Simulation summary

Task: estimate the PBEsol result for triclinic Hf₂Zr₂N₃ in P1̄.
Answer: D(E) averaged from about 0.4 eV below to about 0.4 eV above EF 0.361 states/eV per atom